compound & space group & method & remark & enthalpy of formation [eV/atom] \\
\hline
Hg$_2$MgSSe$_2$ & Cmc2$_1$ & PET-MAD-S 1.6 (machine-learned potential) & - & -0.68 \\
In8P3Sb5 & P3m1 & HSE06 hybrid DFT & doubtful: it includes the strain energy of another functional's geometry & -0.20 \\
ordered CaAl$_{1.5}$Ga$_{2.5}$ & P2 & DFT (PBEsol) & - & -0.32 \\
C$_3$Cr$_2$Nb$_2$ & C2/m & r2SCAN meta-GGA & - & -0.39 \\
Li$_3$SnSr$_4$ & Pmm2 & r2SCAN meta-GGA & doubtful: the cell isn't fully relaxed & -0.22 \\
Ba$_2$Br$_2$FH & P$\bar{4}$m2 & MS2 & - & -2.45 \\
KTlZn2As2 & P-3m1 & SevenNet-l3i5 (machine-learned potential) & - & -0.32 \\
MnS$_6$Y$_2$Zr & R3 & DFT-LDA & doubtful: it includes the strain energy of another functional's geometry & -1.78 \\
HfSe$_6$WZr & P312 & PET-OMat-S (machine-learned potential) & doubtful: it includes the strain energy of another functional's geometry & -0.93 \\
AgLiNi$_2$Sc$_4$ & R$\bar{3}$m & DFT (PBEsol) & - & -0.27 \\
CoLaZn & P$\bar{6}$2m & MS2 & doubtful: it includes the strain energy of another functional's geometry & -0.10 \\
CuMoPt$_2$ & I4/mmm & DFT (PBEsol) & - & -0.19 \\
ordered Cd$_{0.5}$Mg$_{0.5}$Se$_{0.5}$Te$_{0.5}$ & R3m & PBEsol+D3(BJ) & - & -0.67 \\
NiW & Pmma & HSE06 hybrid DFT & - & 0.20 \\
LiS & F-43m & DFT (PBEsol) & - & -0.28 \\
LaO$_4$SrV & Cmmm & r2SCAN meta-GGA & - & -3.21 \\